* KZnSb (#186): DFT (PBEsol) theoretical VBM–CBM gap 0.3 eV
* Li4C2PN3 (#38), +2.4% uniaxial strain along [001], other dimensions held: DFT (PBEsol) theoretical VBM–CBM gap 2.2 eV
* YSi2TaO8 (#119): DFT (PBEsol) theoretical VBM–CBM gap 3.3 eV
* Sn2Ge2Se5S3, sheet, -2.4% biaxial strain in its plane: DFT (LDA) (remark: doubtful: the gap is so narrow that the bands may be crossed or inverted) theoretical VBM–CBM gap 0.1 eV
* Pb4CdSe3Te2 (#8): DFT (PBEsol) theoretical VBM–CBM gap 0.6 eV
* PdO (P63mc): hybrid DFT (HSE06) theoretical VBM–CBM gap 0.0 eV; vs observed: PdO (P42/mmc): optical gap = 0.8 eV (298 K, Kramers-Kronig analysis)
* Na2SrGeS4 (#121): GW (G₀W₀@PBE) theoretical VBM–CBM gap 4.3 eV; vs observed: Na2SrGeS4 (trigonal): band gap = 3.8 eV
* 211 MAX phase Zr2AlC: DFT (LDA) theoretical VBM–CBM gap 0.0 eV
* ordered Si0.5Ge0.5 (#164), +1.6% biaxial strain in the (11-20) plane: DFT (PBEsol) theoretical VBM–CBM gap 0.0 eV; vs observed: Si0.5Ge0.5 (alloy, amorphous): optical gap = 1.45 eV (film, hydrogenated a-Si,Ge:H, about 50 at.% Ge, glow discharge, Tauc plot)
* AsI3 (R-3), -1% uniaxial strain along [1-100]: PBE0@PBE theoretical VBM–CBM gap 3.5 eV; vs observed: unstrained AsI3 (R-3): band gap = 2.08 eV (293 K, indirect, optical absorption)
* BaSrZrPbO6 (#47): DFT (PBE) theoretical VBM–CBM gap 1.4 eV
* ordered Ge0.75Si0.25O2 (#71): PBE0@PBE theoretical VBM–CBM gap 4.5 eV
* ReMnAl2Pb2 (P-4m2): DFT (PBEsol) theoretical VBM–CBM gap 0.0 eV
* In2GaAsSb2 (Pmn21), -1.2% uniaxial strain along [100]: DFT (r2SCAN) theoretical VBM–CBM gap 0.0 eV
* Li3Hg (#221), on the lattice of Ag3Hg: r²SCAN+rVV10 theoretical VBM–CBM gap 0.0 eV
* wurtzite indium mononitride (#186): MS2 theoretical VBM–CBM gap 0.0 eV; vs observed: band gap = 0.7 eV (300 K, direct)